Computed values

Formula; Case; Functional; Remark; Interaction potential at an internuclear distance of 2.4 Å [eV]
an isolated pair of neutral Na and P atoms; lowest electronic state found, relative to the separate atoms; scalar-relativistic CCSD(T); not checked against measurements; -1.005